Simulation summary

Task: estimate the PBE result for Hf substituting for Lu in rock-salt LuBi in Fm-3m (25% Hf).
Answer: mean density of states in a window of roughly ±0.4 eV centred on E$_F$ 0.328 states/eV per atom

Q: What does PBE give for a Ge substitutional on As in tetragonal GaAs (gallium monoarsenide) in I$\bar{4}$m2 (25% Ge-doped, under +1% (001) epitaxial strain)?
A: The a-axis length is 4.119 Å and the average distance from the dopant site to its 4 nearest neighbors is 2.493 Å.